Calculated properties

## a-InGaZnO₄ (cooling rate 3 K/ps), Ga atom (bonded to 4 O; 2.99 Å from the defect) at an O vacancy holding two H (charge 0; as two H on metals; the missing O was bonded to 2 In and 1 Ga; nearest metals Ga at 1.9 Å, In at 2.0 Å, In at 2.5 Å, Zn at 3.1 Å and Ga at 3.4 Å)
HSE06 on r2SCAN geometries results
remark: such values missed their lab check; a learned potential made the glass
C_Q(⁷¹Ga): 13.1 MHz